DFT results

## V_O near an interface of the La-doped HfO2/SiO2/Si(001) stack, 4.8 Å into the amorphous HfO2 from interface 2, the first interface of SiO2 with HfO2, total charge 0, reaction: the O vacancy + H2 → 2 H on its cations
r²SCAN + harmonic transition-state theory results
remark: one path at one site in one model; the reactants have a lower arrangement; only H's modes are counted; no tunnelling; not checked against measurements
hydrogen/deuterium rate ratio of the forward reaction at 125 °C: 2.4
hydrogen/deuterium rate ratio of the forward reaction at 400 °C: 2.1